rev-vdW-DF2 predicts that the surface reaction AlH(CH3)2(ads) → AlH(CH3)(ads) + CH3(ads) on Al/Sc-terminated Al3Sc(111) with preadsorbed Sc at a coverage of 10.3 nm⁻² (simulation cell of 1.16 nm² in the surface plane) (remark: the program warned about an electronic state; further bonds break past the saddle) has an Al-C separation at the saddle point for the dissociating bond of 2.61 Å, an abs(ν_imag) at the TS, rigid slab of 153 cm-1, a total net Bader charge of the adsorbed species in the TS geometry of -1.93 e and a ΔZPE‡ (forward) of -0.08 eV.

PBEsol on HSE06 geometries predicts that Rh on Ti's site in rutile TiO2 in P42/mnm (charge 0, spin 1/2, about C2h symmetry) has a summed spin population Σρ(O) of 0.48 electrons, a summed spin population Σρ(Rh) of 0.52 electrons and a summed spin population Σρ(Ti) of 0.00 electrons.

rev-vdW-DF2 gives the Rh(100) surface with adsorbed Rh(acac)2 (acac: acetylacetonate) a shortest Rh(adsorbate)–Rh(surface) bond length of 2.39 Å, a smallest bond length between C of the adsorbate and Rh of the surface of 2.17 Å, a smallest bond length between O of the adsorbate and Rh of the surface of 2.23 Å, a longest C-C bond length in the adsorbate of 1.52 Å, a length of the longest Rh-O bond within the adsorbed species of 2.07 Å and a length of the longest C-O bond within the adsorbed species of 1.35 Å.

HSE06 on r2SCAN geometries predicts that an In atom (neighbours O at 2.11, 2.18, 2.21, 2.22, 2.28 and 2.39 Å; nearest metal Zn at 3.06 Å; 5.0 Å from the defect) at an O vacancy (charge +1; the missing O was bonded to 2 In, 1 Ga and 1 Zn; nearest metals Ga at 2.2 Å, Zn at 2.2 Å, In at 2.4 Å, In at 2.7 Å and In at 3.2 Å) in amorphous In-Ga-Zn oxide (In:Ga:Zn = 2:1:1) (remark: not checked against measurements; a learned potential made the glass; this method's Ga and In couplings were 30 to 70% too small in two measured radicals; the isotropic part lacks core polarization; this form is never the stable one in HSE06) has an isotropic hyperfine constant A_iso of ¹¹⁵In of 64.4 MHz, a principal hyperfine parameter A_ii of ¹¹⁵In (smallest in magnitude) of 62.3 MHz, a ¹¹⁵In A-tensor principal value (middle by absolute value) of 62.5 MHz and a largest-magnitude principal value of the ¹¹⁵In hyperfine tensor of 68.4 MHz.

r2SCAN + SOC + Boltzmann transport predicts that Nb3B4 in Immm (remark: the same calculation in r2SCAN missed its lab check) has a ρ_ph along the a axis at 673 K of 22.7 μΩ cm, an electron-phonon resistivity at 673 K along [010] of 29.6 μΩ cm, a c-axis phonon-limited resistivity at 673 K of 32.3 μΩ cm and an orientationally averaged phonon-limited resistivity at 673 K of 27.6 μΩ cm.

DFT (r2SCAN) predicts that an ordered alloy formed by replacing 1 out of every 16 Cu atoms with Te in Cu in Fm-3m (Cu15Te (neutral, Im-3m), loaded in tension along [110] with the transverse and shear stresses relaxed) has a deformation energy ΔE at 1% strain in tension of 0.4 meV per atom, a deformation energy ΔE at 2.5% strain in tension of 2.4 meV per atom, a deformation energy ΔE at 5% strain in tension of 7.8 meV per atom, a deformation energy ΔE at 6.2% strain in tension of 11.0 meV per atom, a deformation energy ΔE at 7.5% strain in tension of 14.3 meV per atom and a deformation energy ΔE at 8.8% strain in tension of 17.5 meV per atom.

ωB97M-V/SMD//B3LYP-D4 gives the aqueous cleavage of the In-O bond of In(OH)2(H2O)-OZn(OH)(H2O)2 (a cluster model of an oxide of In, Ga, Zn or Sn, such as IGZO or ITO) by F⁻ (3 further explicit waters, etchant at 1 mol/L, a path on which the metal first binds the new group) (remark: this method missed its lab check; includes the metal's uptake of water; the metal may hold too few waters; forms with a further bridge, which can be much lower, were left out) a ΔG‡(TS1) vs. separated reactants (In–F formation, 25 °C) of 17.5 kJ/mol, a G_rel of the 1st intermediate (intact bond, new metal-bound group other than H2O, T = 25 °C, referenced to separated reactants) of -9.5 kJ/mol, a free energy at 25 °C of the second activated complex (2 hydrogen transfers) relative to the sum of the individual reactant free energies of 24.6 kJ/mol, a free energy of intermediate 2, with the bond unbroken and a new non-aqua ligand on the metal centre, relative to the isolated reactants at 25 °C of 17.4 kJ/mol and a ΔG(TS3, In–O cleavage) vs. separated reactants at 25 °C of 26.1 kJ/mol.

binary-encounter-Bethe (BEB) theory on G0W0 levels//ωB97X-D3(BJ) predicts that gaseous WCl2 (name: tungsten dichloride) (remark: not checked against measurements; a ground state's spin is unsure) has a total EI cross section (10 eV) of 0.297 Å², a total EI cross section (12 eV) of 0.909 Å², a total EI cross section (15 eV) of 2.96 Å², a total EI cross section (20 eV) of 6.21 Å², a total EI cross section (30 eV) of 10.0 Å² and a total EI cross section (50 eV) of 12.6 Å².

HSE06 on r2SCAN geometries gives a Zn atom (bonded to 4 O at 1.90 to 1.98 Å) in amorphous In-Zn mixed oxide with a molar In-to-Zn ratio of 1:3 (defect-free quenched configuration #7) (remark: such values missed their lab check; a learned potential made the glass) a zinc-67 quadrupolar coupling C_Q of -15.5 MHz.

LAK ΔSCF on r2SCAN geometries gives an O atom (bonded to 1 Al at 1.83 Å and 2 Hf at 2.02 to 2.19 Å; bonded to the added Al; 1.9 Å into the monoclinic HfO2(010) from the electrode's outer plane) at Al on Ti's site (in the electrode's outer plane) in a stack of monoclinic HfO2(010) between TiN(001) electrodes with 7.5 more O per nm² (remark: atoms' shifts narrowly missed their lab check; one small model of the interface; the shift's zero is unsure by a few tenths of an eV) an O 1s binding energy shift referenced to the average in defect-free monoclinic HfO2(010) at 3–5.5 Å from the metal of -0.47 eV.

DLPNO-CCSD(T)/CBS//B3LYP-D4 plus ωB97M-V/SMD solvation gives the cleavage of the Si–Br bond in the SiH2(SiH3)–Br cluster model of halogen-etched silicon by HF2⁻ in aqueous solution (extra explicit waters: 3, etchant: 1 M, mechanism: associative) (remark: this method missed its lab check; the change with temperature is unreliable; rough, as its top isn't a saddle) a base-10 logarithm of the per-bond Eyring rate in s⁻¹ at 80 °C and an etchant concentration of 1 mol L⁻¹ of 7.6.

DFT (r2SCAN) gives a Zn atom (bonded to 4 O; to 5 O without the defect; 2.39 Å from the defect) at an O vacancy (charge 0; the missing O was bonded to 3 In and 2 Zn; nearest metals In at 1.5 Å, In at 2.3 Å, In at 2.4 Å, Zn at 2.4 Å and Zn at 2.5 Å) in non-crystalline In–Ga–Zn oxide with [In]:[Ga]:[Zn] = 4:1:1 (remark: such values missed their lab check; a learned potential made the glass) a zinc-67 quadrupolar coupling C_Q of 18.9 MHz and an EFG asymmetry parameter η of 0.57.

HSE06 ΔSCF on r2SCAN+rVV10 geometries gives a B atom (bonded to 3 F, and to O of the surface) of intact adsorbed BF3 on fluorinated m-HfO2(001) with 7.6 bridging F/nm² (coverage = 0.95/nm2) (remark: its lab check passed, but had no case like this; one of several forms of this termination; the surface is metastable, as it has a lower form) a B 1s core-level binding energy (CLBE, from the surface's pre-adsorption vacuum level, aligned to one measured peak) of 200.14 eV.

hybrid DFT (HSE06) predicts that the fluorine-phosphorus pair (F_N–P_N) in GaN (charge +1, spin 1/2, about C1 symmetry, nucleus: F with 3 Ga at 1.99 to 2.29 Å, part of the defect, 2.53 Å from the atom with the most spin) (remark: this charge is never the stable one) has a site spin magnetisation (Voronoi-cell integration) of 0.107 electrons, a s contribution to the site's PAW-sphere spin magnetisation of 0.011 electrons and a p-orbital spin population in the atom's PAW sphere of 0.041 electrons.

hybrid DFT (HSE06) predicts that P_In near the interface of pseudomorphic In0.5Ga0.5As on InP(001) (6.8 Å into the InP from interface 1, at a site bonded to 4 P, Fermi level at the VBM of In0.5Ga0.5As, against black P and tetragonal In) (remark: one site in one model; a hybrid's energy for a metal is a doubtful reference; not checked against measurements) has a formation energy (q = +2) of 1.75 eV, a formation energy (q = +1) of 2.22 eV, a formation energy (q = 0) of 2.80 eV and a formation energy (q = -1) of 4.07 eV.

DFT (r2SCAN) predicts that Tc on Ge's site in diamond-cubic Ge in Fd-3m (in its lowest form at each charge) has a lowest principal value of the force dipole tensor at defect charge q = 0 (positive when it dilates the crystal) of -0.3 eV, a middle principal value of the elastic dipole tensor P_ij at q = 0 (positive = expands the crystal) of -0.3 eV and an elastic dipole tensor, max. principal value (q = 0, > 0 for expansion) of 0.5 eV.

DFT (LDA) predicts that polar orthorhombic (Pca21) ZrO2 with Ba on 6.25% of the cation sites and Nb on 12.5% of the cation sites (no applied stress, one quasirandom Zr26Nb4Ba2O64 supercell, single-domain homogeneous reversal by way of the T phase (P4_2/nmc)) (remark: the same calculation in r2SCAN+rVV10 missed its lab check; real films switch at far lower fields) has a homogeneous-switching coercive field from the path's steepest slope, forward of 11.3 MV/cm and a backward-switching intrinsic E_c, from the steepest gradient of the energy–polarization path of 11.4 MV/cm.

r2SCAN+rVV10 predicts that a surface O atom (bonded to H and 2 Zn; 1.9 Å below the adsorbate-free surface's top heavy atom) beside reacted hexafluoroacetylacetone (enol) (split into C5HF6O2 (on Zn) and H (on O)) on ZnO(10-10) (wurtzite), fluorinated, 11.9 F per square nanometre (coverage = 0.75/nm2) (remark: the surface is metastable, as it has a lower form; other products may be lower) has an O–H bond length of 0.97 Å, a min. O-Zn bond distance of 1.95 Å and a largest bonded O–Zn distance of 1.99 Å.

hybrid DFT (HSE06) predicts that an interstitial ruthenium atom (Ru_i) in alpha-Al2O3 in R-3c (charge -1, spin 1/2, about C1 symmetry, nucleus: O with 3 Al at 1.80 to 1.97 Å, 2.77 Å from the atom with the most spin) (remark: this charge is never the stable one) has a ¹⁷O isotropic hyperfine coupling constant of -84.0 MHz, an electron–nuclear dipolar coupling constant T for ¹⁷O (A∥ = A_iso + 2T) of -7.79 MHz, an oxygen-17 quadrupole coupling constant (QCC) of 2.58 MHz, an EFG asymmetry parameter η of 0.40, a site spin magnetisation (Voronoi-cell integration) of 0.069 electrons and a s contribution to the site's PAW-sphere spin magnetisation of 0.009 electrons.

harmonic transition-state theory on r2SCAN+rVV10//rev-vdW-DF2 predicts that H transfer to the surface (Si3H8* → SiH3SiHSiH3* + H*) on the Si-terminated Mo3Si(110) slab with a preadsorbed Br layer of 7.4 atoms nm⁻² (simulation cell of 1.35 nm² in the surface plane) (remark: the same calculation in rev-vdW-DF2 missed its lab check on clean surfaces' barriers; it may split as it lands; the saddle has no imaginary mode on a rigid slab) has a log10 k_fwd (s⁻¹) at 200 °C of -1.1, a log10 k_fwd (s⁻¹) at 300 °C of 0.8 and a log10 k_fwd (s⁻¹) at 400 °C of 2.1.

DFT (r2SCAN) gives an O atom (bonded to 1 In and 3 Zn; 3.38 Å from the defect) at an O vacancy holding one H (charge +1; as H on metal; the missing O was bonded to 1 In, 1 Ga and 2 Zn; nearest metals Zn at 1.8 Å, Zn at 1.9 Å, In at 2.2 Å, Ga at 2.3 Å and Zn at 3.4 Å) in non-crystalline In–Ga–Zn oxide with [In]:[Ga]:[Zn] = 2:1:3 (remark: such values missed their lab check; a learned potential made the glass) a ¹⁷O C_Q of 2.55 MHz and an EFG asymmetry parameter η of 0.85.

DFT-PBEsol gives Au on Si's site in zinc-blende GeSi in F-43m (ordered model, charge +1) (remark: rough, as its electronic state depends on the k-points; the force constants are rough) a radial force constant k_r between Au and each of its 4 nearest Ge neighbours of 5.6 eV/Å².

ωB97M-V/SMD//B3LYP-D4 predicts that the aqueous cleavage of the Ge-Si bond of Ge(OH)2-Si on an edge of a ten-atom cage cut from silicon and capped with H, as on a (100) face, with Si elsewhere (a cluster model of SiGe) by HF (3 further explicit waters, etchant at 1 mol/L, an alternative to the lowest path found, associative path) (remark: this method missed its lab check; ωB97M-V's barriers for Ge and SiGe are far above those from measured etch rates) has a maximum Gibbs energy rise from the reactants or any minimum to a later transition state at 25 °C of 128.7 kJ/mol.

harmonic transition-state theory on optB88-vdW//rev-vdW-DF2 gives the conversion of adsorbed CH2CH(CH2)O and adsorbed oxygen into adsorbed CH2CH(CH)O and adsorbed OH on Ir(100) (remark: the same calculation in rev-vdW-DF2 missed its lab check on barriers) a lg(k_f/s⁻¹) at 200 °C, site-normalised, unit coverages of 3.4, a lg(k_f/s⁻¹) at 300 °C, site-normalised, unit coverages of 5.1, a lg(k_f/s⁻¹) at 400 °C, site-normalised, unit coverages of 6.2 and a base-10 logarithm of the per-site reverse rate constant in s⁻¹ at 300 °C and unit coverages of 4.8.

TASK on r2SCAN+rVV10 geometries gives 2H-WS2 (P63/mmc) with Fe on 4.17% of the W sites (7.7×10²⁰ cm⁻³) (bulk layered crystal, periodic array of neutral dopants, at the undoped r2SCAN+rVV10 lattice, site symmetry -6m2, no spin-orbit coupling) (remark: not checked against measurements; another form is close in energy, and other methods may prefer it; the valence band edge is ill-defined) a mean energy of the second-lowest minority-spin Fe d level in the conduction band above the valence band edge of 2.16 eV, a bottom of the second-lowest minority-channel Fe d state in the conduction band, referenced to the valence band top of 2.08 eV, an E_max of the second-lowest minority-spin Fe d level in the CB, referenced to the valence band maximum of 2.20 eV, an iron (Fe) d level filling, second-lowest minority-spin level in the conduction band of 0.0 % and a percentage of the second-lowest minority-spin Fe d level in the conduction band localized on Fe of 45 %.

HSE06 on r2SCAN geometries predicts that a Ga atom (bonded to 4 O at 1.82 to 1.99 Å) in amorphous Ga2O3 (defect-free quenched configuration #5) (remark: such values missed their lab check; a learned potential made the glass) has a ⁷¹Ga quadrupolar coupling constant C_Q of 22.5 MHz.

PBEsol on HSE06 geometries gives the beryllium-vacancy pair (Be_Al–V_Al) in AlN (charge state -1, total spin 3/2, point group approx. Cs) (remark: a state with opposed spins is lower; the ground state is unsure) a summed spin population Σρ(Al) of 0.07 electrons, a summed spin population Σρ(Be) of 0.00 electrons and a summed spin population Σρ(N) of 2.93 electrons.

DFT (r2SCAN) predicts that substitutional rhodium on the nitrogen site (Rh_N) in Nb2N in P-31m (most favorable crystallographically distinct site) (remark: not checked against measurements) has a heat of solution of rhodium (references: bulk Rh, N2) of 6.50 eV.

DFT (r2SCAN) predicts that one F atom replacing one O atom in amorphous In-Ga-Zn oxide (In:Ga:Zn atomic ratio 1:4:1) (remark: a learned potential made the glass; not checked against measurements; some of the neutral vacancies are shallow in r2SCAN, and may ionise in a larger cell) has a standard deviation over sites of the Fermi level, counted upwards from the conduction band minimum, at which the ion takes two electrons and parts into a neutral O vacancy and a distant ion (charge +1) of 0.26 eV.

DFT (r2SCAN) predicts that a Ga atom (neighbours O at 1.80, 1.84, 1.87 and 1.91 Å; nearest metal Zn at 3.09 Å; 4.81 Å from the defect) at an O vacancy holding one H (charge 0; as H on metal; the missing O was bonded to 3 Ga; nearest metals Ga at 1.6 Å, Ga at 2.0 Å, Ga at 2.1 Å, Zn at 3.2 Å and Zn at 3.3 Å) in amorphous Ga-Zn oxide (Ga:Zn = 1:1) (remark: a learned potential made the glass; it may ionize in a larger cell; this form is never the stable one in HSE06) has an atomic s spin population ρ_s in the PAW sphere of 0.002 electrons, a p-orbital spin population in the atom's PAW sphere of 0.002 electrons and a d spin density integrated over the atom's PAW sphere of 0.001 electrons.

ωB97M-V/SMD//B3LYP-D4 predicts that the second intermediate in the aqueous cleavage of the Si-Ge bond of Si(GeH3)(OH)F-GeH3 (a cluster model of SiGe) by OH⁻ (3 further explicit waters, etchant at 1 mol/L, associative path; at this point: with the bond broken and a new group on the center) has an IAO partial charge of the central Si of 1.61 e and a q_IAO(leaving Ge) of -0.36 e.

PBEsol on HSE06 geometries gives Te on Si's site next to interstitial O in diamond cubic Si in Fd-3m (charge +1, spin 1/2, about Cs symmetry, nucleus: Si with 4 Si at 2.35 to 2.36 Å, 5.75 Å from the atom with the most spin, mean of 2 alike, the lower in isotropic coupling's size of 2 such) (remark: probably depends on the cell's size) a site spin magnetisation (Voronoi-cell integration) of 0.007 electrons.